Computed values

crystal  symmetry  system  theory  remark  result  observed
Li5NBr2(011) surface  Immm  terminated by LiBr over Li  DFT (r2SCAN)  -  surface LUMO depth below the bulk conduction band minimum 0.29 eV; isotropic surface stress f (tensile positive) 0.2 N/m  -
CuNb13O33  C2/m  Nb vacancy, site 4i at 0.14 0 0.97  r2SCAN with HSE06 band edges  By its imaginary polar vibration the perfect crystal would distort at 0 K, and these numbers are for the undistorted form  no. of unpaired electrons for defect charge 0 1; no. of unpaired electrons for defect charge -1 2; no. of unpaired electrons for defect charge -3 0.00; no. of unpaired electrons for defect charge -4 1; no. of unpaired electrons for defect charge -5 0.00  -
bixbyite Sc2O3  -  magnesium-nitrogen pair (MgSc–NO)  DFT (r2SCAN)  -  minimum computed energy of the pair at 3.87 Å relative to the pair at its shortest separation (total charge -2) -0.36 eV; minimum computed energy of the pair at 4.0 Å relative to the pair at its shortest separation (total charge -2) -0.34 eV; minimum computed energy of the pair at 4.41 Å relative to the pair at its shortest separation (total charge -2) -0.35 eV  -
alpha-CoV2O6(20-1) surface  C2/m  terminated by O over V, from the bulk band edges  hybrid DFT (HSE06)  -  ionization energy 9.17 eV  -
Ag0.312Cu2.688PS4  Pmn21  random alloy  DFT (r2SCAN)  -  energy of mixing 8.2 meV per atom; regular-solution interaction parameter 0.234 eV per shared site; density 4.30 g/cm³; unit-cell volume increase over the Vegard value 0.0 %  -
MgGa4O7  C2/c  chlorine substituting for oxygen (ClO), Wyckoff position 8f (0.1, 0.24, 0.61)  hybrid DFT (HSE06)  -  (1+/1−) defect level above the top of the valence band 4.31 eV; (1+/1−) defect level below the bottom of the conduction band 0.19 eV  -
Magnéli phase V4O7(214) surface  -  terminated by 1.5 O (out of 2 O) over 0.5 O (out of 2 O) and V4O3  DFT (r2SCAN)  -  isotropic surface stress f (tensile positive) 0.2 N/m  -
tetragonal SrMoO4  -  -  DFT (r2SCAN)  -  E_form -2.77 eV per atom  formation enthalpy -370 kcal/mol (298 K)
wurtzite GaN  P63mc  germanium-lithium pair (GeGa–LiGa)  hybrid DFT (HSE06)  -  E_b for E_F at the VBM (> 0 is attractive) 0.25 eV; E_b for E_F at midgap (> 0 is attractive) 1.03 eV; E_b for E_F at the CBM (> 0 is attractive) 1.03 eV; E_b for neutral defects (> 0 is attractive) 3.26 eV  -
SrB2O4  Pbcn  nitrogen substituting for oxygen (NO), on the 8d position, fractional coordinates 0.21, 0.35, 0.15  r2SCAN with HSE06 band edges  -  no. of unpaired electrons for defect charge +1 0.00; no. of unpaired electrons for defect charge 0 1; no. of unpaired electrons for defect charge -1 0.00  -
tetragonal CsSnI3(110) surface  -  terminated by half a layer of Sn2I2 over I  r2SCAN+rVV10  -  isotropic surface stress f (tensile positive) 0.0 N/m  -
bixbyite In2O3  Ia-3  carbon substituting for oxygen (CO)  hybrid DFT (HSE06)  -  net magnetic moment of the defect with charge +2 0 Bohr magnetons  -
In2GeS4  Pnma  sulfur self-interstitial (S_i), in the growth regime where the defect forms most readily  r2SCAN with HSE06 band edges  further charges may be stable  defect formation energy at the valence band maximum (q = 0) 1.69 eV; defect formation energy at the valence band maximum (q = -2) 4.74 eV  -
PdSO4  C2/c  interstitial copper (Cu_i)  r2SCAN with HSE06 band edges  further charges may be stable  300 K emission peak width (FWHM) for capture of a VBM hole by the 0 charge state 0.55 eV  -
ordered Hf0.5Zr0.5O2  Pc  aluminum-lanthanum pair (AlHf–LaHf), long-range-ordered alloy  PBE0  the host may rearrange around Al_Hf–La_Hf(+1); the host may rearrange around La_Hf(+1)  E_b for Al_Hf^× + La_Hf^• ⇌ (Al_Hf–La_Hf)^• (> 0 is attractive) 1.45 eV  -
cubic Y2O3  Ia-3  Zr on Y's site next to a vacancy of O  hybrid DFT (HSE06)  -  net magnetic moment of the defect with charge +3 0 Bohr magnetons; net magnetic moment of the defect with charge +2 1 Bohr magnetons; net magnetic moment of the defect with charge +1 0 Bohr magnetons; net magnetic moment of the defect with charge 0 1 Bohr magnetons; net magnetic moment of the defect with charge -2 1 Bohr magnetons  -
Hf2TeS6  C2/m  niobium substituting for hafnium (NbHf)  r2SCAN+rVV10 with HSE06 band edges  further charges may be stable  zero-phonon line for hole capture in charge state 0 1.05 eV; lattice reorganization energy λ (h⁺ capture, initial q = 0) 0.33 eV; mean phonon energy ħω for hole capture at q = 0 32 meV; Huang–Rhys factor (lower bound) for hole capture in the 0 charge state 10.3; classical barrier height E_b for nonradiative h⁺ capture at q = 0 0.39 eV; peak photon energy emitted if hole capture by the 0 charge state is radiative 0.72 eV  -
ordered CdTe0.875Se0.125  F-43m  selenium antisite on the cadmium site (SeCd), Wyck. 16e, frac. coords [0.13, 0.13, 0.13]  hybrid DFT (HSE06)  further charges may be stable  (2+/1+) defect level above the top of the valence band 0.12 eV; (2+/1+) defect level below the bottom of the conduction band 1.28 eV; (1+/0) defect level above the top of the valence band 0.29 eV; (1+/0) defect level below the bottom of the conduction band 1.12 eV  -
LaPS4  I41/acd  europium substituting for lanthanum (EuLa), on the 8b lattice site at 0, 0.25, 0.12  r2SCAN+rVV10 with HSE06 band edges  -  300 K emission peak width (FWHM) for capture of a VBM hole by the -1 charge state 0.29 eV  -
Sc2GeTe4  C2/m  tellurium-site vacancy (VTe), 4i site at (0.12, 0, 0.46)  hybrid DFT (HSE06)  further charges may be stable  (2+/1+) defect level above the top of the valence band 0.80 eV; (2+/1+) defect level below the bottom of the conduction band 0.00 eV; (1+/0) defect level above the top of the valence band 0.80 eV; (1+/0) defect level below the bottom of the conduction band 0.00 eV  -
M'-YTaO4  P2/c  tantalum-site vacancy (VTa)  r2SCAN with HSE06 band edges  -  (3+/2+) defect level above the top of the valence band 0.24 eV; (3+/2+) defect level below the bottom of the conduction band 5.43 eV; (0/1−) defect level above the top of the valence band 2.22 eV; (0/1−) defect level below the bottom of the conduction band 3.46 eV; (1−/5−) defect level above the top of the valence band 2.71 eV; (1−/5−) defect level below the bottom of the conduction band 2.96 eV  -
Cu2In2TeS3  C2  self-trapped electron polaron  DFT (r2SCAN)  no self-trapped carrier was found  energy gain of the trapped state over the delocalized state 0.00 eV  -
MoMn2P12(001) surface  C2/c  terminated by P over Mn, from the bulk band edges  DFT (r2SCAN)  -  electron affinity χ 4.79 eV  -
TiHTeI  R3m  -  r2SCAN+rVV10  -  layer strain upon isolation from the bulk 0.0 %; center-to-center distance between adjacent layers in the bulk 7.38 angstrom; d_min (interlayer, atom to atom) 4.12 angstrom  -